First-principles data

crystal	case	functional	result
the reactant complex of the gas-phase ligand exchange Ni(CH2CHCH2)Cp + AlI3 → NiCpI + Al(CH2CHCH2)I2	singlet	ωB97X-D3(BJ)	Al–C distance (bond formed in the reaction) 2.21 Å; MBO(Al–C) for the bond formed during the reaction 0.61
gaseous Al(tBu)Cl2⁻	doublet, anion of: (tert-butyl)dichloroaluminium	ωB97X-D3(BJ)	Al–C distance (center to ligand) 2.016 Å; Al–Cl distance (center to ligand) 2.216 Å; angle C-Al-Cl 107 °; chlorine–aluminum–chlorine angle 107 °